crystal & system & method & remark & principal ²⁹Si hyperfine value (smallest in size) [MHz] & principal ²⁹Si hyperfine value (middle in size) [MHz] & principal ²⁹Si hyperfine value (largest in size) [MHz] \\
\hline
Si & complex of platinum at a substitutional site and selenium at a substitutional site, charge 0, spin 1, about C3v symmetry, nucleus: Si with 4 Si at 2.36 Å, 7.7 Å from the atom with the most spin, mean of 6 alike & HSE & the ground state is unsure; sensitive to the k-mesh; rough, as it's sensitive to the k-mesh; the isotropic part lacks core polarization & -3.15 & -3.24 & -5.64 \\
β-Si$_{3}$N$_{4}$ & technetium-for-silicon substitution, charge +1, spin 1, about Cs symmetry, nucleus: Si with 4 N at 1.71 to 1.75 Å, 2.95 Å from the atom with the most spin & HSE & the isotropic part lacks core polarization & -14.8 & -15.2 & -19.1 \\